Simulation summary

| Compound | Symmetry | Case | Theory | Result |
|---|---|---|---|---|
| Mo2ReS4Se2 | Cm | - | r2SCAN+rVV10 | density of electronic states g(E) within roughly 0.2 eV on either side of the Fermi level 0.553 states/eV per atom |
| TaNb3B4 | Pm-3m | - | DFT (LDA) | density of electronic states g(E) within roughly 0.2 eV on either side of the Fermi level 0.217 states/eV per atom |
| Ge2SnTe4 | C2/m | - | DFT (LDA) | density of electronic states g(E) within roughly 0.2 eV on either side of the Fermi level 0.423 states/eV per atom |
| Fe3CoSi4 | R3 | - | OFR2 | density of electronic states g(E) within roughly 0.2 eV on either side of the Fermi level 0.718 states/eV per atom; spin polarisation near the Fermi level -17.64 %; largest on-site spin moment 0.817 Bohr magnetons |
| La3Pt3InGaSn | Pm | (100) in-plane biaxial strain of -4.5% | DFT (r2SCAN) | density of electronic states g(E) within roughly 0.2 eV on either side of the Fermi level 0.516 states/eV per atom; strain energy 50.15 meV per atom; average in-plane stress (tensile positive) -8.024 GPa |
| ScAuGa | C2/m | - | DFT (r2SCAN) | density of electronic states g(E) within roughly 0.2 eV on either side of the Fermi level 0.377 states/eV per atom; energy relative to the P-6m2 phase 16.32 meV per atom |
| La2RuAlO6 | R-3 | - | rSCAN | density of electronic states g(E) within roughly 0.2 eV on either side of the Fermi level 0.430 states/eV per atom; spin polarisation near the Fermi level -99.77 %; largest on-site spin moment 0.756 Bohr magnetons |
| Zr2PdMn3Al2 | P3m1 | - | DFT (r2SCAN) | density of electronic states g(E) within roughly 0.2 eV on either side of the Fermi level 0.443 states/eV per atom; spin polarisation near the Fermi level -30.03 %; largest on-site spin moment 3.905 Bohr magnetons |
| AgAu2InBi2 | P-4m2 | constrained to the AgAu2InSb2 lattice | DFT (LDA) | density of electronic states g(E) within roughly 0.2 eV on either side of the Fermi level 0.367 states/eV per atom |
| InAlNSb | P3m1 | - | LAK | density of electronic states g(E) within roughly 0.2 eV on either side of the Fermi level 0.256 states/eV per atom |
| Ir5Pt | P4/mmm | - | GAM | density of electronic states g(E) within roughly 0.2 eV on either side of the Fermi level 1.151 states/eV per atom |
| delafossite PdCoO2 | R-3m | under +4.5% shear between [1-100] and [0001] | DFT-PBEsol | density of electronic states g(E) within roughly 0.2 eV on either side of the Fermi level 0.167 states/eV per atom; average band velocity magnitude at EF 5.146 10⁵ m/s; strain energy 3.913 meV per atom; shear stress σs 2.771 GPa |